Computed values

Crystal  Symmetry  System  Method  Result
Rb2WCl6  Fm-3m  -  RPBE  density of states within about 0.2 eV of the Fermi level 1.353 states/eV per atom
LaIr3Si2  P6/mmm  at 5 GPa  LDA  density of states within about 0.2 eV of the Fermi level 0.243 states/eV per atom
NbN  Fm-3m  -  WC  density of states within about 0.2 eV of the Fermi level 0.436 states/eV per atom; mean Fermi velocity 8.936 10⁵ m/s
ReCoSi2  P2_1  -  PBE  density of states within about 0.2 eV of the Fermi level 0.412 states/eV per atom
Fe2Ni  P-3m1  -  WC  density of states within about 0.2 eV of the Fermi level 1.155 states/eV per atom; mean Fermi velocity 2.689 10⁵ m/s; spin polarisation near the Fermi level -18.78 %; largest spin moment on one atom 2.392 μB
SrPd2As2  I4/mmm  at 4 GPa  PBE  density of states within about 0.2 eV of the Fermi level 0.384 states/eV per atom
TaNbN2  Imm2  -1% biaxial strain in the (100) plane  PW91  density of states within about 0.2 eV of the Fermi level 0.071 states/eV per atom; energy relative to the unstrained cell 5.179 meV/atom; mean in-plane stress, positive in tension -7.645 GPa
Pb2CGe  P3m1  -  PBEsol  density of states within about 0.2 eV of the Fermi level 0.413 states/eV per atom
Co2PtNi  Pmmm  -  PBEsol  density of states within about 0.2 eV of the Fermi level 1.117 states/eV per atom; mean Fermi velocity 2.910 10⁵ m/s; spin polarisation near the Fermi level -69.99 %; largest spin moment on one atom 1.722 μB
Ag3Cu3Sn2  Pm  -1% uniaxial strain along [001]  PBE  density of states within about 0.2 eV of the Fermi level 0.290 states/eV per atom; uniaxial stress, positive in tension -0.819 GPa
BeGeCTe  R3m  on the lattice of BeSnCTe  rev-vdW-DF2  density of states within about 0.2 eV of the Fermi level 0.576 states/eV per atom; mean Fermi velocity 5.890 10⁵ m/s
Pt6GeSi2  P-62m  -3% uniaxial strain along [11-20], other dimensions held  BLYP  density of states within about 0.2 eV of the Fermi level 0.206 states/eV per atom